First-principles data

NaAgCuBr5 [C2/c, no. 15] by r²SCAN+U+rVV10 → Ag 4d orbital occupancy per atom 9.6, silver 4d band centre (filled states only, valence band top at zero) -3.51 eV, Cu 3d orbital occupancy per atom 9.5, copper 3d band centre (filled states only, valence band top at zero) -3.30 eV, Br 4p orbital occupancy per atom 5.5, bromine 4p band centre (filled states only, valence band top at zero) -2.04 eV
BaPtP2 [P2/m, no. 10] by r²SCAN → Ba 5p orbital occupancy per atom 6.0, barium 5p band centre (filled states only, Fermi level at zero) -14.01 eV, Pt 5d orbital occupancy per atom 8.9, platinum 5d band centre (filled states only, Fermi level at zero) -4.13 eV, P 3p orbital occupancy per atom 3.9, phosphorus 3p band centre (filled states only, Fermi level at zero) -4.04 eV
Mg2IrPt9 [P4/mmm, no. 123] by r²SCAN → Ir 5d orbital occupancy per atom 7.9, iridium 5d band centre (filled states only, Fermi level at zero) -3.18 eV, Pt 5d orbital occupancy per atom 9.0, platinum 5d band centre (filled states only, Fermi level at zero) -3.49 eV
ScZnAlGe2 [P3m1, no. 156] by r²SCAN → Ge 4s orbital occupancy per atom 1.4, germanium 4s band centre (filled states only, Fermi level at zero) -9.31 eV, Ge 4p orbital occupancy per atom 3.5, germanium 4p band centre (filled states only, Fermi level at zero) -3.25 eV
Ca2GaGe3 [Fmmm] by r²SCAN → Ge 4p orbital occupancy per atom 3.2, germanium 4p band centre (filled states only, Fermi level at zero) -3.17 eV
InGa5I6 [C2/m] by r²SCAN+rVV10 → I 5p orbital occupancy per atom 5.1, iodine 5p band centre (filled states only, valence band top at zero) -2.97 eV
Cs3KAu2Sb2 [Pm, no. 6] by r²SCAN+rVV10 → Sb 5s orbital occupancy per atom 1.7, antimony 5s band centre (filled states only, valence band top at zero) -8.46 eV, Sb 5p orbital occupancy per atom 4.4, antimony 5p band centre (filled states only, valence band top at zero) -1.41 eV
La2Rh3InGe4 [P-4m2, no. 115] by r²SCAN → In 5s orbital occupancy per atom 1.0, indium 5s band centre (filled states only, Fermi level at zero) -6.70 eV, In 5p orbital occupancy per atom 2.0, indium 5p band centre (filled states only, Fermi level at zero) -4.05 eV, Ge 4s orbital occupancy per atom 1.3, germanium 4s band centre (filled states only, Fermi level at zero) -8.93 eV
NaPu4O12 [P-1] by r²SCAN+U → Pu 6d orbital occupancy per atom 1.4, plutonium 6d band centre (filled states only, valence band top at zero) -4.05 eV, Pu 5f orbital occupancy per atom 4.8, plutonium 5f band centre (filled states only, valence band top at zero) -2.07 eV, O 2p orbital occupancy per atom 4.4, oxygen 2p band centre (filled states only, valence band top at zero) -3.25 eV
Ho(SO4)(OH) [P2_1/c, no. 14] by r²SCAN → Ho 5d orbital occupancy per atom 1.2, holmium 5d band centre (filled states only, valence band top at zero) -3.69 eV, H 1s orbital occupancy per atom 0.3, hydrogen 1s band centre (filled states only, valence band top at zero) -5.15 eV, S 3p orbital occupancy per atom 1.2, sulfur 3p band centre (filled states only, valence band top at zero) -6.23 eV
Rb6MgBr8 [Fm-3m, no. 225] by r²SCAN+rVV10 → Rb 4p orbital occupancy per atom 6.0, rubidium 4p band centre (filled states only, valence band top at zero) -8.90 eV, Br 4p orbital occupancy per atom 5.8, bromine 4p band centre (filled states only, valence band top at zero) -0.65 eV
LiTl2GaF6 [Fm-3m, no. 225] by r²SCAN → Tl 6s orbital occupancy per atom 1.8, thallium 6s band centre (filled states only, valence band top at zero) -1.67 eV, Tl 6p orbital occupancy per atom 0.4, thallium 6p band centre (filled states only, valence band top at zero) -3.50 eV, Ga 4s orbital occupancy per atom 0.4, gallium 4s band centre (filled states only, valence band top at zero) -6.46 eV
Ra2MnPaO6 [I4/mmm, no. 139] by r²SCAN+U → O 2p orbital occupancy per atom 5.0, oxygen 2p band centre (filled states only, valence band top at zero) -2.61 eV
FeAsO4 [Imma] by r²SCAN+U → Fe 3d orbital occupancy per atom 5.6, iron 3d band centre (filled states only, valence band top at zero) -5.77 eV, As 4s orbital occupancy per atom 0.5, arsenic 4s band centre (filled states only, valence band top at zero) -8.76 eV, As 4p orbital occupancy per atom 1.2, arsenic 4p band centre (filled states only, valence band top at zero) -4.78 eV
Sr4ZrN4 [P-1, no. 2] by r²SCAN → Zr 4d orbital occupancy per atom 2.7, zirconium 4d band centre (filled states only, valence band top at zero) -2.13 eV, N 2p orbital occupancy per atom 4.6, nitrogen 2p band centre (filled states only, valence band top at zero) -1.11 eV
Mn3NiAs4 [P2/m, no. 10] by r²SCAN → Mn 3d orbital occupancy per atom 5.6, manganese 3d band centre (filled states only, Fermi level at zero) -3.17 eV, Ni 3d orbital occupancy per atom 8.8, nickel 3d band centre (filled states only, Fermi level at zero) -2.19 eV, As 4s orbital occupancy per atom 1.7, arsenic 4s band centre (filled states only, Fermi level at zero) -11.54 eV
BaLaPd2 [P2_1/m, no. 11] by r²SCAN → Ba 5p orbital occupancy per atom 6.0, barium 5p band centre (filled states only, Fermi level at zero) -14.05 eV, La 5d orbital occupancy per atom 2.1, lanthanum 5d band centre (filled states only, Fermi level at zero) -2.37 eV, La 4f orbital occupancy per atom 0.2, lanthanum 4f band centre (filled states only, Fermi level at zero) -2.50 eV
CsAg2Br2Cl [Cmcm, no. 63] by r²SCAN+rVV10 → Cl 3p orbital occupancy per atom 5.6, chlorine 3p band centre (filled states only, valence band top at zero) -2.57 eV
LuHfF7 [P21] by r²SCAN → F 2p orbital occupancy per atom 5.6, fluorine 2p band centre (filled states only, valence band top at zero) -2.14 eV
SrLaCuGaO5 [Cc, no. 9] by r²SCAN+U → Ga 4s orbital occupancy per atom 0.5, gallium 4s band centre (filled states only, valence band top at zero) -6.16 eV, Ga 4p orbital occupancy per atom 0.8, gallium 4p band centre (filled states only, valence band top at zero) -3.85 eV, O 2p orbital occupancy per atom 5.0, oxygen 2p band centre (filled states only, valence band top at zero) -2.74 eV
EuNi5In [R-3m] by r²SCAN → Eu 5d orbital occupancy per atom 2.3, europium 5d band centre (filled states only, Fermi level at zero) -3.07 eV, Eu 4f orbital occupancy per atom 6.7, europium 4f band centre (filled states only, Fermi level at zero) -0.39 eV, Ni 3d orbital occupancy per atom 8.8, nickel 3d band centre (filled states only, Fermi level at zero) -1.87 eV
V2SiTe4 [P2_1/c, no. 14] by r²SCAN+rVV10 → V 3d orbital occupancy per atom 4.0, vanadium 3d band centre (filled states only, valence band top at zero) -1.61 eV, Si 3p orbital occupancy per atom 2.8, Te 5s orbital occupancy per atom 1.8, tellurium 5s band centre (filled states only, valence band top at zero) -11.19 eV, Te 5p orbital occupancy per atom 4.2
HfPt2Ag [P4/mmm] by r²SCAN → Hf 5d orbital occupancy per atom 2.9, hafnium 5d band centre (filled states only, Fermi level at zero) -3.73 eV, Pt 5d orbital occupancy per atom 9.0, platinum 5d band centre (filled states only, Fermi level at zero) -3.65 eV, Ag 4d orbital occupancy per atom 9.8, silver 4d band centre (filled states only, Fermi level at zero) -5.17 eV
ScRhPtCu [F-43m, no. 216] by r²SCAN → Sc 3d orbital occupancy per atom 1.8, scandium 3d band centre (filled states only, Fermi level at zero) -2.85 eV, Rh 4d orbital occupancy per atom 8.5, rhodium 4d band centre (filled states only, Fermi level at zero) -1.99 eV, Pt 5d orbital occupancy per atom 9.1, platinum 5d band centre (filled states only, Fermi level at zero) -3.35 eV